First-principles data

| Crystal | Theory | Remark | Result |
|---|---|---|---|
| elementary step SiH2CH3* + * → CH3* + SiH2* on Ru(0001) | harmonic transition-state theory on r2SCAN+rVV10//rev-vdW-DF2 | the same calculation in rev-vdW-DF2 missed its lab check on barriers; a bond is so stretched that an adsorbate may be little more than its pieces; the barrier may be far too high, as the path may not begin at the reactant's lowest pose | log10 of the forward rate constant in s⁻¹ (200 °C) 0.1; log10 of the forward rate constant in s⁻¹ (300 °C) 2.2; log10 of the forward rate constant in s⁻¹ (400 °C) 3.7 |
| elementary step CCC* → C2* + C* on the silicon-terminated (011) surface of IrSi (indexed with b < a < c) | harmonic transition-state theory on RPBE//rev-vdW-DF2 | - | log10 of the forward rate constant in s⁻¹ (200 °C) -3.9; log10 of the forward rate constant in s⁻¹ (300 °C) -0.9; log10 of the forward rate constant in s⁻¹ (400 °C) 1.2; log10 of the backward rate constant in s⁻¹ (300 °C, per site at unit coverages) 5.4 |
| the reaction Al(CH3CH(CH2)CH3)I* → Al(CH3CH(CH2)CH3)* + I* on Al-terminated Al3Ti(110) | harmonic transition-state theory on RPBE//rev-vdW-DF2 | - | log10 of the forward rate constant in s⁻¹ (200 °C) 11.0; log10 of the forward rate constant in s⁻¹ (300 °C) 11.2; log10 of the forward rate constant in s⁻¹ (400 °C) 11.4; log10 of the backward rate constant in s⁻¹ (300 °C, per site at unit coverages) 11.4 |
| the reaction CH3CH(CH3)NC(CH3)O* + O* → CH3CH(CH2)NC(CH3)O* + OH* on Co(0001) | harmonic transition-state theory on r2SCAN+rVV10//rev-vdW-DF2 | the same calculation in rev-vdW-DF2 missed its lab check on barriers | log10 of the forward rate constant in s⁻¹ (200 °C, per site at unit coverages) -1.3; log10 of the forward rate constant in s⁻¹ (300 °C, per site at unit coverages) 1.2; log10 of the forward rate constant in s⁻¹ (400 °C, per site at unit coverages) 2.9; log10 of the backward rate constant in s⁻¹ (300 °C, per site at unit coverages) 2.4 |